Simulation summary

With WC, we obtain for Ag4 Al1 Au1 (space group Cmmm) a lowest zone-center optical phonon frequency (negative if imaginary) of 71.87 cm⁻¹.
With r2SCAN, we obtain for Au2 Mg1 Mn1 (space group P4/mmm) a lowest zone-center optical phonon frequency (negative if imaginary) of 65.26 cm⁻¹.
With MACE-MPA-0 (machine-learned potential), we obtain for Mg2Zn2Se3Te (space group Cm) a lowest zone-center optical phonon frequency (negative if imaginary) of 48.25 cm⁻¹.
Calculations on Co1 Ni2 Ta1 (space group I-4m2) with PBEsol yield a lowest zone-center optical phonon frequency (negative if imaginary) of 162.6 cm⁻¹.
With PET-MAD-S 1.6 (machine-learned potential), we obtain for Sr2Ca3Zn2 (space group C2/m) a lowest zone-center optical phonon frequency (negative if imaginary) of 56.99 cm⁻¹.
With PET-OMat-S (machine-learned potential), we obtain for Fe1 Ni2 Pt1 (space group I4/mmm) a lowest zone-center optical phonon frequency (negative if imaginary) of 169.9 cm⁻¹.
Calculations on Fe1 Li1 Pt1 Ti1 (space group F-43m) with PBEsol yield a lowest zone-center optical phonon frequency (negative if imaginary) of 165.1 cm⁻¹.
With PBEsol, we obtain for BaPt4Si4 (space group I4/m) a lowest zone-center optical phonon frequency (negative if imaginary) of 33.09 cm⁻¹.